Computed values

compound & space group & functional & remark & bulk modulus [GPa] \\
\hline
HfFe5 & No. 65 & SevenNet-0 (machine-learned potential) & doubtful: it relaxed to a cell whose proportions differ from the given one's by over 8% & 133 \\